Simulation summary

β-Si3N4(0001) terminated with 6.0 NH2 and 6.0 NH groups per nm², reaction B-N-H* + SiH2Cl2 → B-N-SiH2Cl* + HCl (next cycle's ligand exchange; following N-H* + BCl3 → N-BCl2* + HCl and then N-BCl2* + NH3 → N-BCl(NH2)* + HCl and then N-BCl(NH2)* + NH3 → N-B(NH2)2* + HCl; the grafted B is bonded to one NH of the surface), computational cell spanning 1.50 nm^2 | HSE06-D3(BJ)//r2SCAN+rVV10 (remark: r2SCAN+rVV10 missed its lab check on barriers) | transition-state energy above the adsorbed reactants: 0.50 eV | TS energy relative to isolated reactants: -0.23 eV | ΔE‡_rev (adsorbed products → TS): 0.77 eV | overall energy barrier including desorption (largest rise from any state to a subsequent one): 1.21 eV
(101) face of α-cristobalite (SiO2) bearing 4.9 single silanols (≡Si–OH) per square nanometre, reaction O-SiH3* + H2Se → O-SiH2(SeH)* + H2 (co-reactant's ligand exchange; following O-H* + SiH3(NiPr2) → O-SiH3* + HNiPr2; the grafted Si is bonded to one O of the surface), computational cell spanning 1.63 nm^2 | HSE06-D3(BJ)//r2SCAN+rVV10 (remark: r2SCAN+rVV10 missed its lab check on barriers) | transition-state energy above the adsorbed reactants: 1.66 eV | TS energy relative to isolated reactants: 1.18 eV | ΔE‡_rev (adsorbed products → TS): 2.06 eV
H-Ge(110) surface with each top Ge atom singly terminated, etch step (*Ge)(*GeH)2Ge• + PF5(g) → (*Ge)(*GeH)2GeF + PF4(g) (the dangling bond taking F from PF5), lateral cell size: 1.36 nm² | rev-vdW-DF2//r2SCAN+rVV10 (remark: r2SCAN+rVV10 missed its lab check on barriers; a state is metallic, and so sensitive to the k-mesh; semilocal DFT tends to lower or remove radicals' barriers) | intrinsic activation barrier (referenced to the adsorbed reactants): 0.83 eV | overall energy barrier (largest increase from any state to a subsequent one, including desorption): 1.02 eV
Si(110), with one H on each top Si atom, etch step (*Si)(*SiH)Si(OH)2 + H2O(g) + NH3(g) → (*SiH)Si(OH)3 + *SiH + NH3(g) (H2O breaking the Si-Si back bond, with NH3 as the proton's relay; once the site has reacted with 1 H2O), 1.25 nm² cell | HSE06-D3(BJ)//r2SCAN+rVV10 with a ωB97M-V cluster correction (remark: r2SCAN+rVV10 missed its lab check on barriers; the saddle covers only part of the step) | intrinsic activation barrier (referenced to the adsorbed reactants): 0.53 eV | TS energy relative to isolated reactants: -0.37 eV | ΔE‡_rev (adsorbed products → TS): 1.34 eV